Calculated properties

Formula & System & Functional & Remark & Result \\
\hline
OH-terminated SiO$_{2}$(101) (α-cristobalite, single silanols, 4.9 OH nm⁻²) & etch step (*O)3GeF + HCl(g) → (*O)2GeClF + *OH (HCl breaking the Ge-O back bond; Ge in place of the reacting Si atom), periodic slab with a lateral area of 1.63 nm² & r2SCAN+rVV10 & - & E$_{HOMO}$ − E$_{vac}$ of the slab before reaction -8.28 eV; vacuum-aligned LUMO level of the starting slab -1.99 eV; μ$_{⊥}$(TS) − μ$_{⊥}$(initial surface) per cell, positive toward the vacuum -0.19 e Å \\
initially bare Si(111), with adatoms and rest atoms (2×2), after adsorbing 11.7 H per nm² & 1.53 nm² cell & r2SCAN+rVV10 & a rebuilt layer, which a real surface needn't reach; this method missed its lab check on level shifts & valence band maximum of the slab relative to vacuum -4.92 eV; absolute conduction band edge energy of the slab (vacuum scale) -3.63 eV \\